DFT results

bare TiN(100) surface, reaction MoO2(acac)2 → C10H13MoO6* + H* (by C-H scission, on the surface's metal atoms; MoO2(acac)2 = bis(acetylacetonato)dioxomolybdenum) at a full inhibitor layer of butanethiol (bound by BuSH → C4H9S* + ½ H2; 5.6 per nm²), 1.78 nm² slab cell, gas phase at 10 Pa | transition-state theory on optB88-vdW//r2SCAN+rVV10 (remark: not checked against measurements; from a constrained structure, not a true saddle; its electronic state is in doubt; the final products' energy is unknown; the reference layer relaxed to a lower form; with estimated vibrations) | log10 of the net turnover frequency in s⁻¹ at 150 °C, neglecting competing reactions -45.1 | log10 of the net turnover frequency in s⁻¹ at 250 °C, neglecting competing reactions -37.6 | log10 of the net turnover frequency in s⁻¹ at 350 °C, neglecting competing reactions -32.5
amorphous HfO₂ with 6.7×10¹⁴ OH/cm², tetrakis(ethylmethylamido)hafnium adsorbed on a full inhibitor layer of acetic acid (bound by AcOH + OH* → C2H3O2* + H2O; 6.7 per nm²), lateral cell area: 1.19 nm² | optB88-vdW//r2SCAN+rVV10 (remark: not checked against measurements; one patch of a glass that a learned potential made) | molecular adsorption energy (negative if bound) -1.29 eV
methylated amorphous SiO2 (a model of SiOCH), with 2.8 Si-CH3 and 1.4 OH per nm², carrying the product of O-H* + Mo(cht)(CO)3 → O-Mo(CO)3(cht·H)*, reaction Mo(CO)3(cht·H)* + H2 → Mo(CO)2(cht·H)(H2)* + CO, 1.45 nm² slab cell, gas phase at 10 Pa | transition-state theory on rev-vdW-DF2//r2SCAN+rVV10 (remark: not checked against measurements; an unconfirmed saddle; one patch of a glass that a learned potential made; the ligand could probably leave far faster unaided; the precursor's own reaction is doubtful; the slab may have a lower form; with estimated vibrations) | log10 of the net turnover frequency in s⁻¹ at 150 °C, neglecting competing reactions -9.8 | log10 of the net turnover frequency in s⁻¹ at 250 °C, neglecting competing reactions -7.5 | log10 of the net turnover frequency in s⁻¹ at 350 °C, neglecting competing reactions -6.0 | log10 of the net turnover frequency in s⁻¹ at 450 °C, neglecting competing reactions -4.8
native-oxide model for ruthenium consisting of a disordered RuO₂ layer on Ru(0001) with 3.8 OH per square nanometre, reaction C5H7O2* + H* → Hacac at a full inhibitor layer of acetylacetone (enol) (bound by Hacac + OH* → C5H7O2* + H2O; 2.5 per nm²), lateral cell area: 1.57 nm² | rev-vdW-DF2//r2SCAN+rVV10 (remark: r2SCAN+rVV10 missed its lab check on layers' densities and losses; a higher saddle may lie on the way; a structure isn't fully relaxed; its electronic state is in doubt; one patch of a glass that a learned potential made; other bonds change too) | barrier height 2.32 eV